Computed values

Task: estimate the DFT-HSE06 result for a sheet of BiSb3Te6 [Cm] (2 layers).
Answer: E_vac − E_CBM 4.2 eV

Q: What does DFT (LDA) give for a nanosheet of TaInS2Se2 [No. 6] (2-layer-thick film) (remark: doubtful: the smearing may have much effect on the result)?
A: The E_vac − E_CBM is 5.7 eV.

Task: estimate the DFT-HSE06 result for a (11-20)-oriented surface of SnGe4STe4 [No. 160] (slab thickness = 6.3 Å).
Answer: E_vac − E_CBM 4.2 eV

Task: estimate the DFT (LDA) result for a (11-20)-oriented surface of Zn3S2Se [No. 156] (slab thickness = 7.7 Å).
Answer: E_vac − E_CBM 4.0 eV

Q: What does DFT-HSE06 give for a nanosheet of TiZrHf2S8?
A: The E_vac − E_CBM is 5.2 eV.

Q: What does r2SCAN+D4 give for the (11-20) surface of In5P3Sb2 [R3m] (4.3 Å film)?
A: The E_vac − E_CBM is 3.6 eV.

Task: estimate the DFT-PBEsol result for a (11-20)-oriented surface of SnGeSSe [No. 160] (slab thickness = 8.0 Å).
Answer: E_vac − E_CBM 4.0 eV

Q: What does RPBE+D3 give for the (001) surface of rock-salt MgS [Fm-3m] (5.2 Å film)?
A: The E_vac − E_CBM is 2.3 eV.

Task: estimate the HSE06@PBE result for a nanosheet of GaInS2 [No. 160] (1 layer thick) (remark: doubtful).
Answer: E_vac − E_CBM 4.2 eV

Q: What does PBE+D3(BJ) give for a sheet of MoSeS [P-3m1] (2 layers)?
A: The E_vac − E_CBM is 4.6 eV.

Q: What does HSEsol give for a (100)-oriented slab of CaBGeP (slab thickness of about 8 Å, indexed in the ordered cell, Ge atoms nearest the surface replaced with Zr)?
A: The E_vac − E_CBM is 3.0 eV.

Q: What does HSE06@PBE give for a (001)-oriented slab of AlN (~8 Å thick, outermost Al replaced by In)?
A: The E_vac − E_CBM is 1.5 eV.

Task: estimate the DFT-PBEsol result for a (11-20)-oriented surface of ZnCdO2 [No. 156] (slab thickness = 10.1 Å).
Answer: E_vac − E_CBM 5.1 eV

Task: estimate the PW91 result for a sheet of WS2.
Answer: E_vac − E_CBM 3.8 eV

Task: estimate the revPBE+D3(BJ) result for a (010)-oriented surface of AlGa2P2As [No. 8] (slab thickness = 5.9 Å).
Answer: E_vac − E_CBM 4.8 eV

Task: estimate the HSE06@PBE result for the (11-20) surface of In2AlP2As [P3m1] (4.2 Å film).
Answer: E_vac − E_CBM 3.4 eV

Task: estimate the rev-vdW-DF2 result for the (10-10) surface of InScS3 [P63/mmc] (3.6 Å film).
Answer: E_vac − E_CBM 5.8 eV

Q: What does DFT (LDA) give for a sheet of W2Se3S (remark: doubtful)?
A: The E_vac − E_CBM is 3.7 eV.

Task: estimate the HSE06+D3(BJ) result for a (11-20)-oriented surface of delafossite InCuO2 [No. 166] (slab thickness = 5.0 Å).
Answer: E_vac − E_CBM 3.9 eV

Experimentally, MoO3 (Pnma) has an electron affinity of 6.4 eV.
Q: What does DFT (LDA) give for a sheet of MoO3-II [P21/m] (1 layer)?
A: The E_vac − E_CBM is 7.1 eV.

Task: estimate the DFT (LDA) result for a (11-20)-oriented surface of AlGaNAs [No. 156] (slab thickness = 5.3 Å).
Answer: E_vac − E_CBM 4.4 eV

Task: estimate the PBE+D3(BJ) result for a nanosheet of MoSeTe [No. 164] (2-layer-thick film).
Answer: E_vac − E_CBM 3.5 eV

Q: What does DFT-HSE06 give for the (100) surface of Mg2SnSiN4 [I-4] (11.8 Å film)?
A: The E_vac − E_CBM is 5.1 eV.

Task: estimate the DFT-HSE06 result for a (110)-oriented surface of InScYN3 [No. 107] (slab thickness = 4.7 Å).
Answer: E_vac − E_CBM 2.6 eV

Q: What does rev-vdW-DF2 give for a nanosheet of HfSSe [No. 11] (2-layer-thick film)?
A: The E_vac − E_CBM is 5.2 eV.

Task: estimate the PBE0@PBE result for a (101)-oriented surface of tetragonal TlSe (slab thickness = 10.8 Å).
Answer: E_vac − E_CBM 3.7 eV

Q: What does DFT-r2SCAN give for a nanosheet of Sb2Te3?
A: The E_vac − E_CBM is 4.2 eV.

Experiment gives MoS2 (P63/mmc) an electron affinity of 4 eV.
Task: estimate the HSE06@PBE result for a nanosheet of 3R-MoS2 (2-layer-thick film) (remark: doubtful).
Answer: E_vac − E_CBM 3.8 eV

Q: What does DFT-PBEsol give for the (010) surface of HfZrO4 [Pmmn] (3.6 Å film)?
A: The E_vac − E_CBM is 2.6 eV.

Q: What does DFT-PBE give for a neutral W vacancy (next to 5 S and 1 Se) in a sheet of W2MoS5Se (27-atom cell) (remark: doubtful)?
A: The E_vac − E_CBM is 5.4 eV.

As measured, PbS (Fm-3m) has an electron affinity of 4.6 eV (300 K).
Q: What does revPBE give for a (001)-oriented surface of rock-salt PbS (slab thickness = 8.8 Å)?
A: The E_vac − E_CBM is 3.3 eV.

Task: estimate the DFT-PBE result for a (11-20)-oriented surface of AlYO3 [No. 167] (slab thickness = 10.6 Å).
Answer: E_vac − E_CBM 2.5 eV